Simulation summary

We ran DFT (r2SCAN) on the Lu-Hf-Pt-Pb compound LuHfPt2Pb (P42/mnm, no. 136) and found that its mass density is 15.52 g/cm³, its energy relative to competing phases is 39 meV per atom, its cohesive energy (E_coh) is 5.98 eV per atom and its DOS at the Fermi level is 0.41 per eV per atom. We ran vdW-DF3-opt2 on the lithium scandium titanium sulfide Li3ScTiS5 (Cm, no. 8) and found that its mass density is 2.74 g/cm³ and its energy relative to competing phases is 24 meV per atom.